Computed values

Crystal	Case	Theory	Remark	TS Rh···O distance (bond cleavage) [Å]	ν$_{imag}$ of the transition state (magnitude, slab frozen) [cm⁻¹]	Bader charge on the adsorbate in the transition state (net) [e]	Zero-point energy contribution to the forward activation barrier [eV]
reaction Rh(hfac)(CO)2* → Rh(CO)2* + hfac* on Rh(211) precovered with 5.6 CO per nm²	1.78 nm² cell, hfac: hexafluoroacetylacetonate	rev-vdW-DF2	the barrier may be too high, as the path starts above the reactants' lowest state; DFT didn't follow the whole path	2.28	55	-0.64	-0.03